DFT results

With r2SCAN+rVV10, we obtain for Cd1 Cs1 Rb1 Sn1 Te4 (space group Fdd2, #43) a modulus of rigidity (G) of 5 GPa and an elastic modulus (E) of 14 GPa.